Computed values

When VCoSi2 in P4/nmm is calculated with GAM, the formation energy is -0.8 eV per atom.

We ran SevenNet-l3i5 (machine-learned potential) on PtInSi in P4/nmm and found that its formation energy is -0.5 eV per atom.

We ran PBEsol on SrYLuH8 in Pmm2 ((2,2) superlattice) and found that its formation energy is -0.4 eV per atom.

When BaCoRhP2 in I-4m2 is calculated with r²SCAN, the formation energy is -0.9 eV per atom.

We ran r2SCAN-L on HfZrAl in C2/m ((2,2) superlattice) (remark: doubtful: it includes the strain energy of another functional's geometry) and found that its formation energy is -0.3 eV per atom.

We ran SevenNet-l3i5 (machine-learned potential) on PtIn2 in Fm-3m and found that its formation energy is -0.5 eV per atom.

When CsGeClBr2 in P4mm is calculated with TM (remark: doubtful: it includes the strain energy of another functional's geometry), the formation energy is -1.4 eV per atom.

When ordered LaNiSn0.5Si0.5N in P2_1/m ((2,2) superlattice) is calculated with r²SCAN, the formation energy is -1.0 eV per atom.

We ran r2SCAN+D3(BJ)-ATM on CuAuS2F2 in P2/c ((2,2) superlattice) and found that its formation energy is -0.7 eV per atom.

When Sn3Ge3S2Se2Te2 in Pmn2_1 ((2,2) superlattice) is calculated with HSE06, the formation energy is -0.2 eV per atom.

We ran PBEsol on MgSc2O in R-3m and found that its formation energy is -1.6 eV per atom.

When Hf3Zr3PtPd in R-3 ((2,2) superlattice) is calculated with HSE06, the formation energy is -0.4 eV per atom.

When ordered CsCuS0.5Se0.5 in Amm2 is calculated with r²SCAN, the formation energy is -0.9 eV per atom.

We ran LDA on V3Mo3Si2 in R32 ((1,1) superlattice) (remark: doubtful: it includes the strain energy of another functional's geometry) and found that its formation energy is -0.5 eV per atom.

When Fe3AlSi2 in P4/mmm is calculated with LDA (remark: doubtful: it includes the strain energy of another functional's geometry), the formation energy is -0.7 eV per atom.

When Zr2PdAuGa2 in P-3m1 ((2,2) superlattice) is calculated with r²SCAN, the formation energy is -0.7 eV per atom.

We ran LDA on HgGeSe in Pmmn (remark: doubtful: it includes the strain energy of another functional's geometry) and found that its formation energy is -0.1 eV per atom.

When Zr4CuAs in P4/mcc is calculated with PET-OMat-S (machine-learned potential), the formation energy is -0.5 eV per atom.

We ran HSE06 on epsilon-Ag3Sn (remark: doubtful: it includes the strain energy of another functional's geometry) and found that its formation energy is 0.0 eV per atom. Experimentally, Ag3Sn (Pmmn) has a formation enthalpy of -16.7 kJ/mol (ε, 298 K, nominal composition Ag0.744Sn0.256, tin solution calorimetry).

When HfZrFeNi in Amm2 is calculated with PBEsol, the formation energy is -0.3 eV per atom.

We ran LAK on ordered HfTe0.5Se0.5 in Pmc2_1 (remark: doubtful: it includes the strain energy of another functional's geometry) and found that its formation energy is -0.7 eV per atom.

When CsZnAs in P6_3/mmc is calculated with r²SCAN, the formation energy is -0.6 eV per atom.

We ran r²SCAN on LuTi2Ir2 in I4/mmm and found that its formation energy is -0.9 eV per atom.

We ran r2SCAN+rVV10 on K2AlRhSeS3 in Cm ((1,1) superlattice) (remark: doubtful: it includes the strain energy of another functional's geometry) and found that its formation energy is -1.2 eV per atom.